First-principles data

r2SCAN+rVV10 predicts that Ba2ZnN2(001) covered by LaBi(100) has a shortest distance across the interface of 2.22 Å and an interface dipole of 2.19 eV.

r2SCAN+rVV10 predicts that I4/mmm Ca4P2O(101) on Pm-3m BaSnO3(100), fit 3 has a work of interfacial separation of 2.34 J m⁻², a shortest distance across the interface of 2.32 Å and an interface dipole of -1.46 eV.

r2SCAN+rVV10 with HSE06 band edges gives PtSeTe/SnSe2 bilayer (remark: unreliable, as it has next to no gap) an E_c(PtSeTe) - E_c(SnSe2) of 1.03 eV.

r2SCAN+rVV10 gives Zn2GaO2N (P63mc) a total magnetic moment per atom of 0.00 μB/atom.

r²SCAN predicts that W3Ca on amorphous ZrO2 (remark: a learned potential made the glass; this method failed a lab check: effective work function on HfO₂) has an effective work function of 3.55 eV.

r²SCAN gives Ga3Co4Ti (I4/mmm) a modulus of rigidity of 100 GPa and a tensile modulus of 254 GPa.

r2SCAN+rVV10 gives La4Ti3O12(01-12) covered by rhombohedral InSe(0001) a work of interfacial separation of 0.342 J m⁻², a shortest distance across the interface of 3.19 Å and an interface dipole of 0.353 eV.

r2SCAN+rVV10 with HSE06 band edges predicts that Pm-3m NdHg(110) on R-3m RbErO2(10-14) (remark: this method failed a lab check: a barrier's change between two metals on one substrate; 4f levels left out) has an n-type barrier height of 0.908 eV and a p-type barrier height of 4.18 eV.

r2SCAN+rVV10 with HSE06 band edges predicts that CaCd2As2(0001)/SrH2(001) has an E_v(CaCd2As2) - E_v(SrH2) of 2.35 eV and an E_c(CaCd2As2) - E_c(SrH2) of -0.952 eV.

r2SCAN+rVV10 gives Pnma Sb2S3(100) on P-4m2 InGaSb2(100) [zincblende (110)] a work of interfacial separation of 0.238 J m⁻², a shortest distance across the interface of 2.79 Å and an interface dipole of -0.119 eV.

r2SCAN+rVV10 gives Bi2GeO5(110) covered by ScAs(100), coincidence cell 2 (remark: this method failed a lab check: work of separation) a work of interfacial separation of 0.855 J m⁻².

r2SCAN+rVV10 with HSE06 band edges predicts that Fd-3m MgCu2(100) on R-3m Bi2Se3(0001), fit 2 (remark: this method failed a lab check: a barrier's change between two metals on one substrate) has a p-type barrier height of 0.654 eV.